Computed values

ordered Hf0.5Ti0.5O2 [C2/m] by optB88-vdW → theoretical bandgap 3.35 eV; vs experimental value: Hf0.5Ti0.5O2 (orthorhombic, Pbcn): optical gap 3.42 eV (film, as deposited, indirect allowed transition, XPS Hf:Ti 0.48:0.52, optical absorption)
CoNi3SiPb3 [Pm], on the lattice of CoNi3SiGe3 by PBEsol → density of states N(E) averaged over approximately EF ± 0.2 eV 0.293 states/eV per atom